Computed values

Q: What does HSE06 give for PrAg3Se3 (space group P-31m) (remark: 4f levels left out)?
A: The calculated direct band gap is 1.60 eV and the calculated SOC-corrected band gap is 1.49 eV.